Calculated properties

SevenNet-l3i5 (machine-learned potential) run on PbHgCs2F6 (P4/mmm), m/n superlattice, m = 2, n = 2 finished: ΔHf = -2.31 eV atom⁻¹
PBEsol run on TaSiC2 (P63mc) finished: ΔHf = 0.09 eV atom⁻¹
PBE run on ZrHfCN (P3m1), m/n superlattice, m = 2, n = 2 (remark: doubtful: it includes the strain energy of another functional's geometry) finished: ΔHf = -1.32 eV atom⁻¹
PBE run on CrW2NbAs2 (P4mm) finished: ΔHf = -0.05 eV atom⁻¹
PBE+D3(BJ) run on TaMoSe2S2 (P-6m2), m/n superlattice, m = 2, n = 2 finished: ΔHf = -0.86 eV atom⁻¹
PBE run on GeC3 (P-4m2) finished: ΔHf = 0.83 eV atom⁻¹
PET-OMAD-S+D3(BJ) (machine-learned potential) run on ordered W0.5Mo0.5Se2 (P-6m2) finished: ΔHf = -0.64 eV atom⁻¹
MACE-MPA-0 (machine-learned potential) run on Y2TaNbO8 (P2), 1 + 1 superlattice finished: ΔHf = -3.35 eV atom⁻¹
PBE run on Ti2Ta2Si3Ge (Pmmm), m/n superlattice, m = 1, n = 1 (remark: doubtful: it includes the strain energy of another functional's geometry) finished: ΔHf = -0.35 eV atom⁻¹
PBE run on Zn2Cd2Pd2TiHf (Pmm2), m/n superlattice, m = 1, n = 1 (remark: doubtful: it includes the strain energy of another functional's geometry) finished: ΔHf = -0.21 eV atom⁻¹
PET-OMat-S (machine-learned potential) run on CoPd3SeSTe2 (P3m1), m/n superlattice, m = 1, n = 1 finished: ΔHf = -0.22 eV atom⁻¹
PBEsol run on C15 Al2Ca (Fd-3m) finished: ΔHf = -0.34 eV atom⁻¹; vs experiment: formation enthalpy -100 kJ/mol, or -0.346 eV/atom
PBE run on VTi2ZrGe4 (Pmmm) finished: ΔHf = -0.39 eV atom⁻¹
MACE-MPA-0 (machine-learned potential) run on ordered KCl0.5Br0.5 (R-3m) finished: ΔHf = -1.97 eV atom⁻¹
r2SCAN run on Ca2N (R-3m) finished: ΔHf = -0.91 eV atom⁻¹
PBE run on TlScSeS (P2/m), m/n superlattice, m = 1, n = 1 finished: ΔHf = -1.30 eV atom⁻¹
PBE run on Cd2Mn2AsPI2 (P3m1), m/n superlattice, m = 1, n = 1 finished: ΔHf = -0.06 eV atom⁻¹
PBEsol run on Nb2Ta2AsP3 (Pm), m/n superlattice, m = 2, n = 2 (remark: doubtful: it includes the strain energy of another functional's geometry) finished: ΔHf = -0.96 eV atom⁻¹
PBE run on ZnCuYP2 (P3m1) finished: ΔHf = -0.79 eV atom⁻¹
PET-OMAD-S (machine-learned potential) run on AuLuGe (P6_3mc) finished: ΔHf = -0.79 eV atom⁻¹
MACE-MPA-0 (machine-learned potential) run on HfSeTe, nanosheet (remark: doubtful: it includes the strain energy of another functional's geometry) finished: ΔHf = -1.10 eV atom⁻¹
MACE-MPA-0 (machine-learned potential) run on Ti2Mo2CN3 (P3m1) finished: ΔHf = -0.76 eV atom⁻¹
PBE run on Ga6As4BiSb (P-4m2), m/n superlattice, m = 1, n = 1 finished: ΔHf = -0.22 eV atom⁻¹
rSCAN run on Al2Mn2SiGe (P4mm), m/n superlattice, m = 1, n = 1 (remark: doubtful: it includes the strain energy of another functional's geometry) finished: ΔHf = -0.25 eV atom⁻¹